| Crystal | Symmetry | Method | Volume [Å³ per atom] |
|---|---|---|---|
| Ti2AsTe2 | R-3m, no. 166 | r2SCAN | 23.9 |
| CsLiZnO2 | I-4m2, no. 119 | r2SCAN | 15.2 |